{"compound": "AlB2-type MgB2", "method": "r2SCAN+D3", "remark": "the same as without the splitting, since it is a metal in r²SCAN+D3", "highest phonon at Γ with LO-TO splitting [cm⁻¹]": 716}
{"compound": "alpha-Ge", "method": "PBEsol", "remark": "the same as without the splitting, since it has no polar mode", "highest phonon at Γ with LO-TO splitting [cm⁻¹]": 285, "expt.": "zone-centre LO phonon 9.12 THz (diamond)"}
{"compound": "fluorite-type SrCl2", "method": "revPBE+D3", "highest phonon at Γ with LO-TO splitting [cm⁻¹]": 225, "LO phonon at Γ [cm⁻¹]": 225, "expt.": "zone-centre LO phonon 228 cm⁻¹ (fluorite, single crystal, infrared)"}
{"compound": "tetragonal Na3PS4", "method": "PBE0", "highest phonon at Γ with LO-TO splitting [cm⁻¹]": 581}
{"compound": "orthorhombic K3SbS4", "method": "r2SCANh", "highest phonon at Γ with LO-TO splitting [cm⁻¹]": 397}
{"compound": "2H-SnS2", "space_group": "P-3m1", "method": "LDA", "highest phonon at Γ with LO-TO splitting [cm⁻¹]": 351}
{"compound": "orthorhombic PdSe2", "method": "rev-vdW-DF2", "remark": "the same as without the splitting, since it is a metal in rev-vdW-DF2", "highest phonon at Γ with LO-TO splitting [cm⁻¹]": 199}
{"compound": "ErPO4", "space_group": "I41/amd", "method": "PBE", "highest phonon at Γ with LO-TO splitting [cm⁻¹]": 1141}